{"compound": "c-indium oxide", "system": "Ag atom occupying an In lattice site, charge +1, spin 1/2, on the In site with 6 O at a mean 2.18 Å, about Ci symmetry, nucleus: In with 6 O at 2.13 to 2.22 Å, 3.87 Å from the atom with the most spin, mean of 2 alike", "method": "DD-PBE0 on HSE06 geometries", "remark": "the sign means little, as η is near 1", "quadrupole coupling eQVzz/h of ¹¹⁵In [MHz]": -107}